Computed values

* rock-salt lanthanum monosulfide: PBEsol theoretical density 5.800 g/cm³, average nearest-neighbor distance 2.903 Å, a 5.807 Å, average nearest-neighbor distance at the 6-coordinate S site 2.903 Å; vs experiment: density 5.75 g/cm³ (293 K), a = 5.86 Å (NaCl type)
* PbV3 [#194], (0001) biaxial strain, ε = -1%: LDA computed band gap Eg 0.00 eV; vs experiment: unstrained PbV3 (A15, Pm-3n): band gap 0 eV (a metal, no gap)
* AsCdGeP [#160], -2% axial strain in the [0001] direction: PBEsol a 4.100 Å, lattice constant c 19.75 Å, theoretical density 5.040 g/cm³, average nearest-neighbor distance 2.440 Å, minimum distance from As to its nearest neighbors 2.369 Å, largest As–ligand distance in the first coordination shell 2.527 Å
* K2MnCoF6 [P4/mmm], +0.8% uniaxial strain along [100]: PET-OMat-S (machine-learned potential) (remark: not the ground state) cell volume per atom 14.8 A^3/atom
* Al3Cd2InSe8 [#5]: mBJ reciprocal of the direction-averaged inverse hole effective mass 0.533 m₀
* NbH [I4/mmm], -0.75% biaxial strain in the (001) plane: LDA computed band gap Eg 0.00 eV
* lead selenide, sheet, isotropic in-plane strain of +4.8%: PBEsol lowest Γ-point phonon frequency excluding acoustic modes (imaginary reported as negative) -47.06 cm⁻¹
* SSn2Te [#123]: LAK (remark: doubtful: it includes the strain energy of another functional's geometry) formation energy per atom -0.12 eV per atom
* GaAl7N8 [P4/mmm]: PBEsol cell volume per atom 8.4 A^3/atom
* hafnium diselenide, sheet, isotropic in-plane strain of +1%: r²SCAN+SOC conduction band minimum below the vacuum level 5.46 eV
* CaMoO8SrW [#82], (001) plane strained biaxially by +3%, remaining dimensions unchanged: PBE E(ε) − E(0) 10.92 meV per atom, average in-plane stress (tensile positive) 3.984 GPa
* Co2Fe5MnNi2 [#123], -3% axial strain in the [100] direction: CHGNet 0.3.0 (machine-learned potential) cell volume per atom 11.3 A^3/atom
* Ca2GeNi2 [#43]: PBE a 9.383 Å, b lattice parameter 14.99 Å, lattice constant c 5.516 Å
* KNaSe6Ta2 [#123]: r²SCAN formation energy per atom -0.84 eV per atom
* KNO2 [Cm]: r²SCAN computed band gap Eg 2.87 eV
* MnPTe3 [C2]: r²SCAN magnetization M 0.01 μ_B/atom
* AlCl6Cs2Cu [#123]: PET-OMAD-S (machine-learned potential) cell volume per atom 25.0 A^3/atom
* Rb2TaNbO6 [P4/mmm], +3.6% shear strain between [110] and [001]: PBE E(ε) − E(0) 5.738 meV per atom, tangential stress 3.789 GPa
* PtNi6Al [P4/mmm]: PET-OMat-S (machine-learned potential) lowest Γ-point phonon frequency excluding acoustic modes (imaginary reported as negative) 124.0 cm⁻¹
* PbSnI4 [R-3m], +1% biaxial strain in the (0001) plane: HSE06 computed Eg (direct) 2.526 eV
* rutile vanadium dioxide [#136], (001) biaxial strain, ε = -2.4%: PBE electronic density of states near the Fermi level (within about 0.2 eV) 0.547 states/eV per atom, spin polarisation of the electronic states near the Fermi level 99.25 %, largest local magnetic moment (spin contribution) 0.828 μ_B, E(ε) − E(0) 15.79 meV per atom, average in-plane stress (tensile positive) -10.67 GPa
* BiCl6Cs2Cu [#123]: PBEsol formation energy per atom -1.29 eV per atom
* Ag5InSbSn [#25], (001) biaxial strain, ε = +1.5%: SCAN electronic density of states near the Fermi level (within about 0.2 eV) 0.257 states/eV per atom
* Sc4InAl2GaN8 [P2/m], +2% uniaxial strain along [010]: r²SCAN+rVV10 me* 0.34 m₀